hybrid DFT (HSE06) predicts that As1 Rh1 Se1 (space group P2_13, #198) has a calculated band gap of 1.52 eV.
TASK gives Mg1 S1 (space group P6_3mc, #186) a calculated band gap of 5.82 eV.
HISS gives N1 P1 Pt1 (space group P2_13, #198) a calculated band gap of 2.72 eV.
HISS gives Ba1 Lu1 P2 Pd2 (space group C2/m, #12) a calculated band gap of 0.00 eV.
rVV10 gives S2 Se3 Te1 Ti3 (space group P1, #1) a calculated band gap of 0.00 eV.
hybrid DFT (HSE06) gives Cu1 In1 Mg1 S3 (space group Cm, #8) a calculated band gap of 1.69 eV.
DFT (r2SCAN) gives In2 Mg1 S2 Te2 (space group C2, #5) a calculated band gap of 1.59 eV.
HSE06+D3 gives Br3 F1 (space group Cmc2_1, #36) a calculated band gap of 3.02 eV.
revTPSS gives Ag3 O4 Sb1 (space group R3c, #161) a calculated band gap of 0.00 eV.
HSE03 gives Al6 Ni1 Pt1 Rh4 (space group I4/mmm, #139) a calculated band gap of 0.00 eV.
vdW-DF-cx predicts that F6 Ni1 Ta1 (space group Fm-3m, #225) has a calculated band gap of 0.00 eV.
HSEsol gives Ag2CdGeO4 (space group I-4) a calculated band gap of 1.09 eV.
hybrid DFT (HSE06) gives C1 Ge3 (space group Imm2, #44) a calculated band gap of 0.00 eV.
QSGW predicts that zinc-blende ZnS (space group F-43m, #216) (+1.6% equibiaxial strain in (110)) has a calculated band gap of 3.95 eV. In the lab, unstrained ZnS (cubic, F-43m) shows a band gap of 3.8 eV (single crystal).
hybrid DFT (HSE06) predicts that In1 Mo3 (space group Pm-3n, #223) has a calculated band gap of 0.00 eV.
optB86b-vdW predicts that CuInSn (space group P42/mmc) (on the lattice of AuInSn) has a calculated band gap of 0.00 eV.
DFT-PBEsol gives CuPN2 (space group I-42d) (+1.6% uniaxial strain along [001]) a calculated band gap of 1.85 eV.
DFT (LDA) predicts that Cs4 Ge1 S6 Si1 (space group Cm, #8) (at 2 GPa) has a calculated band gap of 2.37 eV.
BEEF-vdW predicts that Hf1 Pt4 Si2 Y1 (space group P-6m2, #187) has a calculated band gap of 0.00 eV.
DFT-PBEsol gives Hf1 Si1 (space group Pnma, #62) (in the unit cell of TiSi) a calculated band gap of 0.00 eV.
hybrid DFT (HSE06) gives Mg1 S2 Se2 Zn3 (space group C2, #5) a calculated band gap of 3.09 eV.
DFT (LDA) predicts that PdIn2 (space group I4/mcm) (-1.6% biaxial strain in the (100) plane) has a calculated band gap of 0.00 eV.
HSEsol predicts that Cu1 In3 La1 (space group I4mm, #107) has a calculated band gap of 0.00 eV.
GW (G0W0@HSE06) predicts that Hg1 Rb2 Se1 (space group Fm-3m, #225) has a calculated band gap of 3.05 eV.